DFT results

With HISS, we obtain for GaCdAg₆ [P4/mmm, no. 123] (on the lattice of Ag6ZnGa) an electronic density of states near the Fermi level (within about 0.2 eV) of 0.269 states/eV per atom.

With SCAN, we obtain for MoW₂Ge₂Si₄ [Fmm2, no. 42] (+4.5% shear strain between [001] and [100]) an electronic density of states near the Fermi level (within about 0.2 eV) of 0.104 states/eV per atom, an E(ε) − E(0) of 13.04 meV/atom and a stress in shear of 6.743 GPa.

Calculations on boron monoselenide [P6₃/mmc, no. 194] with LDA yield an electronic density of states near the Fermi level (within about 0.2 eV) of 0.190 states/eV per atom, a Fermi-surface average of v_F of 10.48 10⁵ m/s, an energy relative to the R3m phase of 1119 meV/atom, a shear modulus (VRH average) of 86.27 GPa, a VRH-averaged elastic modulus E of 204.9 GPa and a VRH Poisson's ratio of 0.187.

With SG4, we obtain for In₃Ni₂ [P3̄m1, no. 164] (+2.4% uniaxial strain along [0001], other dimensions held) an electronic density of states near the Fermi level (within about 0.2 eV) of 0.333 states/eV per atom and a uniaxial stress (+ tensile, − compressive) of 4.734 GPa.

Calculations on TiZrN₂ [C2/m, no. 12] (-3% uniaxial strain along [100]) with GGA-PBEsol yield an electronic density of states near the Fermi level (within about 0.2 eV) of 0.379 states/eV per atom, an E(ε) − E(0) of 11.14 meV/atom and a uniaxial stress (+ tensile, − compressive) of -11.01 GPa.

With r²SCAN, we obtain for MnP-type nickel germanide (+2% biaxial strain in the (001) plane, other dimensions held) an electronic density of states near the Fermi level (within about 0.2 eV) of 0.278 states/eV per atom and a mean biaxial stress (tension positive) of 6.497 GPa.

Calculations on BiSbTe3 [C2/m] with SG4 yield an electronic density of states near the Fermi level (within about 0.2 eV) of 0.142 states/eV per atom.

Calculations on Au₅Fe [Cmmm, no. 65] with r²SCAN (remark: not the ground state) yield an electronic density of states near the Fermi level (within about 0.2 eV) of 0.462 states/eV per atom, a degree of spin polarisation around E_F of -43.95 % and a maximum local spin moment of 3.324 Bohr magnetons.

Calculations on Mo5Cr [C2/m] (+0.5% uniaxial strain along [010]) with OFR2 yield an electronic density of states near the Fermi level (within about 0.2 eV) of 0.626 states/eV per atom.

Calculations on RhGaV₆ [Pm3̄, no. 200] with GGA-PBEsol yield an electronic density of states near the Fermi level (within about 0.2 eV) of 1.118 states/eV per atom.

With LDA+SOC, we obtain for Nb [Im-3m] an electronic density of states near the Fermi level (within about 0.2 eV) of 1.586 states/eV per atom and a Fermi-surface average of v_F of 5.413 10⁵ m/s.

With HISS, we obtain for Ga₂Hf₃ [P4/mbm, no. 127] (+3% biaxial strain in the (001) plane) an electronic density of states near the Fermi level (within about 0.2 eV) of 0.637 states/eV per atom and a mean biaxial stress (tension positive) of 2.061 GPa.

With GGA-PBEsol, we obtain for Zr3PtNiMnAl3 [P-6] (remark: doubtful) an electronic density of states near the Fermi level (within about 0.2 eV) of 0.657 states/eV per atom.

Calculations on Si₂CGe [Pmc2₁, no. 26] (-1.5% biaxial strain in the (100) plane, other dimensions held) with SCAN yield an electronic density of states near the Fermi level (within about 0.2 eV) of 0.056 states/eV per atom.

Calculations on BaCo2Ge [P63/mmc] (at 1.5 GPa) with r²SCAN yield an electronic density of states near the Fermi level (within about 0.2 eV) of 0.321 states/eV per atom, a degree of spin polarisation around E_F of -17.77 % and a maximum local spin moment of 1.755 Bohr magnetons.

With vdW-DF-C09, we obtain for Au₇Mo [P6̄m2, no. 187] an electronic density of states near the Fermi level (within about 0.2 eV) of 0.623 states/eV per atom.